Simulation summary

crystal  symmetry  case  method  result
Mg7Tl5  No. 65  -  r²SCAN+rVV10  volume 23.2 Å³/atom
Heusler Ir2MnGa(110) surface  -  -  r²SCAN  work function 4.92 eV
Zr2Fe2Ni5  No. 12  -  r²SCAN  bulk modulus 176 GPa
GaBi2Te  P4/mmm  (110) surface  r²SCAN+rVV10  work function 4.36 eV